First-principles data

With DFT-PBEsol, we obtain for S substituting for P (site 2 of 2) in Al6P2As3Sb in Pm (1 in 8) a theoretical largest energy gap near the Fermi level of 0.522 eV and a theoretical HOMO-LUMO energy gap ΔE_HL of 0.000 eV.

Calculations on Mg3Zr2 in R-3m with DFT-HSE06 (remark: doubtful: it includes the strain energy of another functional's geometry) yield a ΔH_f of 0.03 eV per atom.

Calculations on the point defect Nb_{La} in anti-ThCr2Si2-type La₂BiO₂ (on 1 of 10 sublattice sites) with DFT-PBEsol yield a substitution energy E_sub of 3.83 eV.

With MACE-MPA-0 (machine-learned potential), we obtain for the neutral point defect B_{Co} in La₂Rh₃Co₂B₄ in Fmmm (relative to the pure elements, supercell of 33 atoms) a formation energy of 1.68 eV.

With HSE06+D3(BJ), we obtain for Sn₄PtS₈Se₂ in P3m1 a theoretical largest energy gap near the Fermi level of 1.061 eV and a theoretical HOMO-LUMO energy gap ΔE_HL of 1.061 eV.

Calculations on the point defect Ti_{Y} in Y₂HfP₃ in P3̄m1 (on 1 of 8 sublattice sites) with MS-B86bl yield a mean density of states in a window of roughly ±0.4 eV centred on E_F of 0.301 states/eV per atom.

Calculations on Ti₄Ru₂Ir in P1̄ with DFT (LDA) (remark: doubtful: it includes the strain energy of another functional's geometry) yield a mixing energy relative to Ti₄Ir₃ and Ti₄Ru₃ in the R3̄ structure of -36.26 meV atom⁻¹.

Calculations on Ba3SrCu2As2O2 in Pm with r2SCAN+rVV10 yield a ΔH_f of -1.61 eV per atom.

With EAM (force field), we obtain for Au₃Cu(100) surface in I4/mmm (slab thickness = 7.9 Å) a surface formation energy of 1.18 J/m^2.

Calculations on Sc₂ZnAl₃ in R3̄m with DFT-HSE06 yield a mean density of states in a window of roughly ±0.4 eV centred on E_F of 0.502 states/eV per atom.

With vdW-DF3-opt1, we obtain for Y₂ZnAl in Fm3̄m a mean density of states in a window of roughly ±0.4 eV centred on E_F of 0.677 states/eV per atom.

With DFT-PBEsol, we obtain for Mg₃Ni₅O₈ in R3̄m (remark: not the ground state; doubtful) a largest atomic spin magnetic moment of 1.559 μB.

Calculations on potassium metathioborate(112̄0) surface in R3̄c (slab thickness = 7.8 Å) with DFT-HSE06 yield a surface formation energy of 0.22 J/m^2.

Calculations on SnGeTe₃S in P1 with DFT-PBEsol yield a ΔH_f of -0.08 eV per atom.

Calculations on Fr₄OCl₂ in I4/mmm with N12 (remark: doubtful) yield a hole effective mass m_h* harmonically averaged over directions of 0.887 mₑ.

Calculations on the neutral point defect V_{Te} (site 2 of 4) in Hf₂ZrSe₂Te₄ in P3m1 (periodic cell with 36 atoms) with rev-vdW-DF2 yield a mean density of states in a window of roughly ±0.4 eV centred on E_F of 0.319 states/eV per atom.